harmonic transition-state theory on r2SCAN+rVV10//rev-vdW-DF2 run on scission of a ring bond in cyclo[C(CHC)CCCHCHCH]*, yielding CCHCHCHC(C)CHC*, on Ru(10-11) (remark: the same calculation in rev-vdW-DF2 missed its lab check on barriers; the barrier may be far too high, as the path may not begin at the reactant's lowest pose) finished: log₁₀ of the forward rate constant k_f (s⁻¹) at 200 °C = -0.3, log₁₀ of the forward rate constant k_f (s⁻¹) at 300 °C = 2.2, log₁₀ of the forward rate constant k_f (s⁻¹) at 400 °C = 3.9, base-10 logarithm of the reverse reaction rate constant in s⁻¹ at 300 °C = -2.7
HISS run on complex of added F and an N dangling bond (two Si nearest neighbors) in the vicinity of the Si4O5N2/Si(001) interface, 3.7 angstroms inside the Si4O5N2 (amorphous) from interface 2 (remark: one site in one model; the site was built around H, so may be tight; a lower structure may be missing; not checked against measurements) finished: E_bind of F (isolated-atom reference, positive = stable against loss of the atom), same charge 0 with and without the atom = 2.73 eV, dissociation energy to release a free F atom with the Fermi level at the VBM of Si (positive if bound) = 2.73 eV, binding energy relative to an isolated F atom with the Fermi level at Si midgap (positive = bound) = 2.29 eV, energy gained on binding a free fluorine atom when the Fermi level lies at the conduction band minimum of silicon = 1.58 eV
HSE06 on r2SCAN+rVV10 geometries run on polar orthorhombic (Pca21) HfO2 with Y on 6.25% of the cation sites and compensating vacancies on 1.56% of the O sites, zero stress, single Hf30Y2O63 SQS, lowest-energy unconstrained switching path found, 32 f.u. reversed (remark: not checked against measurements) finished: ferroelectric switching energy barrier = 61.5 meV per formula unit
rev-vdW-DF2 run on hydroxylated α-Al2O3(0001), with 15.3 bridging OH per nm², band of the torsion of CH3 bonded to Si (3 modes per cell) at the reacting site after the step O-H* + SiMe2(NMe2)2 → O-SiMe2(NMe2)* + HNMe2, 1.4 nm² cell (remark: such values missed their lab check in r2SCAN+rVV10; the product may have lower forms; less sure, as it couples to atoms that were held) finished: intensity-weighted band center in the harmonic approximation = 335 cm-1
DFT-LDA run on polar Pca2₁ phase of HfO2 with 6.25 cat.% Sn, fully relaxed, single Hf30Sn2O64 SQS (remark: not checked against measurements) finished: a-axis length = 5.186 Å, lattice constant b = 4.977 Å, c lattice parameter = 5.001 Å
ωB97M-V//ωB97X-D3(BJ) run on gas-phase dissociative electron attachment e⁻ + W(NtBu)(NMe2) → W(NMe2)⁻ + NtBu (remark: not checked against measurements; a ground state's spin is unsure) finished: E_th (thermochemical, 0 K) = 4.70 eV
r2SCAN meta-GGA run on N dopant at the O site of amorphous In-Ga-O with cation ratio In:Ga = 3:1, O site, pre-defect bonds 1.84/1.98 Å to Ga and 2.24/2.43 Å to In, E_F = E_C, vs. ½N2 and ½O2 (remark: a learned potential made the glass; not checked against measurements, and a related check on crystals missed; one site in one model) finished: formation energy in charge state +1 = 4.62 eV, formation energy in charge state -1 = 4.30 eV
ωB97M-V/C-PCM//B3LYP-D4 run on the aqueous cleavage of the Si-O bond of Si(OH)3-OAl(OH)2(H2O) (a cluster model of a silicate of Al) by acid hydrolysis with H3O⁺, 3 further explicit waters, etchant at 1 mol/L, associative path (remark: this method missed its lab check; the change with temperature is unreliable; the metal has fewer neighbors than in many solids, so may react far more easily than its film; the metal may hold too few waters; forms with a further bridge, which can be much lower, were left out) finished: log10 of the per-bond transition state theory rate in s⁻¹ at 80 °C in 1 M etchant = 0.9, log10 of the per-bond transition state theory rate in s⁻¹ at 160 °C in 1 M etchant = 1.7
RPBE on rescaled PBEsol geometries run on RuAl (ruthenium aluminide) (Pm-3m, No. 221), step along [1-10] on the (110) surface, vicinal (5 5 -1), terrace width = 14.9 Å, step height = 1 layer, unreconstructed, minimum-energy edge termination (PBEsol, midpoint μ), CN_min = 7 (Al), Al excess vs bulk + terraces = 0.5 atoms/period (remark: the same calculation in r2SCAN+rVV10 missed its lab check; not converged with the slab's thickness or the k-mesh) finished: step energy per repeat unit at the midpoint of the pure-element chemical potential limits = 175 meV, E_step per unit length (μ midway between the pure-element limits) = 41.0 meV/Å, ledge energy per edge period in equilibrium with a pure ruthenium reservoir = 490 meV, ledge energy per edge period in equilibrium with a pure aluminum reservoir = -139 meV
RPBE//rev-vdW-DF2 run on CH3CC* → CH2CC* + H* on Cu(111) (remark: not checked against measurements) finished: ΔE_rxn (species adsorbed separately) = 0.97 eV
PBEsol (partly with r2SCAN force constants) + T-matrix and Boltzmann transport run on ZnInGaO4 (indium gallium zinc oxide) (R3m, No. 160), H interstitial, ordered approximant, 1e20 defects/cc, each with charge +1, excl. free-carrier scattering, directional avg. (remark: the same calculation in r2SCAN missed its lab check on dopants that give free carriers; the defect's scattering is probably a little low; the real, disordered material conducts heat much less well; rough, as an atom is too loosely held to be harmonic) finished: κ_L (300 K, massless defect, IFC perturbation only) = 16.9 W/(m K)
scalar-relativistic r2SCAN run on isolated neutral Al–Sn atom pair, lowest state identified, spin-unrestricted SCF finished: ⟨S²⟩ at 0.6 Å = 0.76, ⟨S²⟩ at 0.7 Å = 0.77, ⟨S²⟩ at 0.8 Å = 0.76, ⟨S²⟩ at 0.9 Å = 0.76, ⟨S²⟩ at 1 Å = 0.76, ⟨S²⟩ at 1.1 Å = 0.76
optB88-vdW//r2SCAN+rVV10 run on a-SiO2 with an OH site density of 4.1 sites/nm², reaction OH* + aniline → NHPh* + H2O, A = 1.45 nm² per cell (remark: not checked against measurements; one patch of a glass that a learned potential made; the gaseous product is hardly bound there; the slab has a lower form) finished: energy change of reaction from isolated reactants to adsorbed products = 0.44 eV
r2SCAN meta-GGA run on Pt2CdZn (P4/mmm, No. 123) (remark: not checked against measurements) finished: areal ballistic conductance for transport normal to the (001) plane = 0.735 ×10¹⁵ S/m², areal ballistic conductance for transport normal to the (100) plane = 0.643 ×10¹⁵ S/m², areal ballistic conductance for transport normal to the (110) plane = 0.582 ×10¹⁵ S/m², areal ballistic conductance for transport normal to the (101) plane = 0.629 ×10¹⁵ S/m², areal ballistic conductance for transport normal to the (111) plane = 0.603 ×10¹⁵ S/m², direction-averaged specific Sharvin conductance = 0.646 ×10¹⁵ S/m²
r2SCAN+rVV10 run on hexagonal cadmium sulphide, substitutional Cr impurity at the Cd site finished: Bader charge of the Cr atom in charge state +2 = 1.46 e, Bader charge of the Cr atom in charge state +1 = 1.41 e, Bader charge of the Cr atom in charge state 0 = 1.23 e
r2SCAN-D4/SMD//B3LYP-D4 run on the aqueous cleavage of the Si-C bond of Si(CH3)3-CH3 (a cluster model of a low-k organosilicate) by water, 3 further explicit waters, in pure water, an alternative to the lowest path found, direct path with no adduct (remark: this method missed its lab check) finished: Gibbs free energy barrier at 25 °C (largest rise from the reactants or any preceding minimum) = 219.0 kJ mol⁻¹